Cr3MnGa2 in #99 by DFT-PBEsol => bulk modulus 216 GPa
Sr2Ca2Mg2Sb3As in #8 by HISS => hole mass (harmonic mean over directions) 0.400 m_e
RbScZnBr6 in #149 by DFT-PBEsol => shear modulus (Hill average) 6.07 GPa, Young's modulus (Hill average) 16.09 GPa, elastic constant C11 32.24 GPa, elastic constant C12 14.62 GPa, elastic constant C13 10.64 GPa
La2PSb in #123 by PET-OMat-S (machine-learned potential) => elastic constant C44 21.79 GPa, Poisson's ratio (Hill average) 0.272, longitudinal speed of sound in a polycrystal 4.312 km/s, transverse speed of sound in a polycrystal 2.412 km/s, elastic Debye temperature 253.0 K
CaBiAsO6 in #149 by WC => theoretical band gap 1.8 eV
In2Ga2BNP4 in #8 by PET-OMAD-S (machine-learned potential) => bulk modulus 90 GPa
YRh3Sn2 in P6mm by DFT-r2SCAN => density of states within about 0.2 eV of the Fermi level 0.248 states/eV per atom, Drude plasma energy (mean over directions) 4.492 eV, Drude plasma energy (in the basal plane) 3.004 eV, Drude plasma energy (along c) 6.518 eV, resistivity times mean free path, ρλ (mean over directions) 20.05 10⁻¹⁶ Ω m², resistivity times mean free path, ρλ (in the basal plane) 38.84 10⁻¹⁶ Ω m²
Ag3VS2Se2 in #35 by DFT-PBEsol => theoretical band gap 0.6 eV
SrCo2Ga2 in #139 by DFT-PBEsol => lowest optical phonon at the zone centre (negative if imaginary) 96.62 cm⁻¹
AuBiS2 in #166 by DFT-r2SCAN => lattice constant a 4.219 Å, lattice constant c 22.26 Å, density 6.823 g/cm³, mean distance to the nearest neighbour 2.410 Å, shortest distance from Bi to its first shell of neighbours 2.830 Å, longest distance from Bi to its first shell of neighbours 2.830 Å
Al2SSeTe in Cm by PET-OMat-S+D3(BJ) (machine-learned potential) => volume 26 Å³ per atom
AlGe2Sb in #122, biaxially strained by +0.8% in the (001) plane by DFT-r2SCAN (remark: without LO-TO splitting) => highest zone-center phonon 363 cm⁻¹
SrCuGe in #109 by DFT-r2SCAN => volume 23 Å³ per atom
Cd2ZnHgTe4 in #6 by PET-OMat-S (machine-learned potential) => transverse speed of sound in a polycrystal 1.577 km/s, elastic Debye temperature 161.1 K
VW in #227, biaxially strained by +0.75% in the (111) plane by DFT-HSE06 => theoretical band gap 0.0 eV
TiMoGeC3 in #156, biaxially strained by -0.8% in the (0001) plane by DFT-PBEsol => density of states within about 0.4 eV of the Fermi level 0.187 states/eV per atom, energy relative to the unstrained cell 1.795 meV/atom, mean in-plane stress, positive in tension -2.872 GPa